Simulation summary

| Compound | Space group | Theory | Result |
|---|---|---|---|
| LaGdO2 | R-3m | r²SCAN | E_form -3.06 eV per atom |
| Zr2Ni17 | P63/mmc | r²SCAN | largest atom-resolved magnetic moment 0.59 μ_B; μ_0M_s 0.39 T; unsigned degree of spin polarisation at E_F 63 %; energetic preference for ferromagnetism over the lowest-lying alternative ordering 12 meV per magnetic atom |
| Al6C3N2 | R-3m | HSE06 | theoretical smallest direct band-gap energy E_g,dir 1.27 eV |
| Ag2GeTeS2 | Cmc21 | r²SCAN | theoretical density 5.26 g/cc; ΔE vs. competing phases 35 meV per atom; E_coh per atom 3.18 eV per atom |